Computed values

The point defect Mo_P in chalcopyrite-type CuPN2 (25% Mo doping) was studied in PBEsol+U+SOC (remark: doubtful: differences from other cells or methods may come from unequal k-meshes, smearings or other settings), where its maximum local spin moment equals 0.713 μ_B.

Within HSE03, a (11-20)-oriented film of PtFeO2 (~8 Å thick, indexed on the ordered crystal's axes, outermost Fe replaced by Ni) is found to have a maximum local spin moment of 2.243 μ_B.

The neutral point defect V_As (site 5 of 6) in ordered In0.125Al0.875As in Pmm2 (32 atoms per supercell) was studied in r2SCAN+rVV10, where its maximum local spin moment equals 0.089 μ_B.

CuB2C8N8 in C2/m was studied in PBEsol+D3, where its maximum local spin moment equals 0.655 μ_B.

Within HSE06 hybrid DFT, Ir2Co2PbGeO12 in P31m is found to have a maximum local spin moment of 0.956 μ_B.

Within HISS, the (001) surface plane of Sr2CuP2O8 in C2/m (film thickness 12.6 Å) (remark: not the ground state) is found to have a maximum local spin moment of 0.796 μ_B.

Within rev-vdW-DF2+U, Y2MnSnO6 in R3 is found to have a maximum local spin moment of 4.628 μ_B.

SrMn2F6 in C2/m was studied in r2SCAN meta-GGA (remark: not the ground state), where its maximum local spin moment equals 4.367 μ_B.

Within AK13, a neutral As vacancy in GaAl3P3As in Pm (32-atom cell) is found to have a maximum local spin moment of 0.221 μ_B.

The (100) surface plane of ScInCrF6 in C2 (film thickness 8.7 Å) was studied in HSE06 hybrid DFT, where its maximum local spin moment equals 3.232 μ_B.

Within r2SCAN+rVV10, the (010) surface plane of SrCrMn2F8 in Cmmm (film thickness 11.1 Å) (remark: not the ground state) is found to have a maximum local spin moment of 4.434 μ_B.

NaLiMnBr2Cl2 in Pm was studied in r2SCANh, where its maximum local spin moment equals 4.568 μ_B.

The (100) surface plane of Yb3Co in Pnma (film thickness 3.6 Å) was studied in r2SCAN meta-GGA, where its maximum local spin moment equals 1.442 μ_B.

The point defect Bi_S (site 3 of 3) in AgCd2GaS4 in Pmn21 (1 in every 16 substituted) was studied in HSE06 hybrid DFT (remark: doubtful: differences from other cells or methods may come from unequal k-meshes, smearings or other settings), where its maximum local spin moment equals 0.264 μ_B.

Within r2SCAN+D3(BJ), RbCuCl3 in C2/c is found to have a maximum local spin moment of 0.578 μ_B.

The (110) surface plane of iron difluoride in C2/m (film thickness 3.7 Å) was studied in HSE06 hybrid DFT (remark: not the ground state), where its maximum local spin moment equals 3.579 μ_B.

Within HSE06 hybrid DFT, the (010) surface plane of MnPdTe4 in C2/m (film thickness 4.0 Å) is found to have a maximum local spin moment of 4.230 μ_B.

The (11-20) surface plane of MoZnInF6 in P312 (film thickness 8.2 Å) was studied in r2SCAN meta-GGA, where its maximum local spin moment equals 1.974 μ_B.

The (11-20) surface plane of RbCrSe2 in R3m (film thickness 7.6 Å) was studied in HSE06 hybrid DFT, where its maximum local spin moment equals 3.297 μ_B.

Within DD-r2SCANH, the neutral point defect V_Ba in Ba4P2S in I41/amd (28 atoms per supercell) (remark: doubtful: differences from other cells or methods may come from unequal k-meshes, smearings or other settings) is found to have a maximum local spin moment of 0.631 μ_B.

Within r2SCAN+D3(BJ), a neutral Mo interstitial in Sr4MoAlO8 in Cmmm (28-atom cell) (remark: doubtful: differences from other cells or methods may come from unequal k-meshes, smearings or other settings) is found to have a maximum local spin moment of 2.168 μ_B.

Within r2SCAN meta-GGA, the neutral point defect V_Br (site 1 of 2) in Cs2AsBr5 in I4mm (32 atoms per supercell) (remark: doubtful) is found to have a maximum local spin moment of 0.534 μ_B.

The point defect Mo_Nb in cubic perovskite BaNbO3 (1 in every 8 substituted) was studied in HSE06 hybrid DFT, where its maximum local spin moment equals 2.129 μ_B.

Within HSE06 hybrid DFT, the neutral point defect V_Ni in MgPt2Ni in P4/mmm (32 atoms per supercell) is found to have a maximum local spin moment of 1.403 μ_B.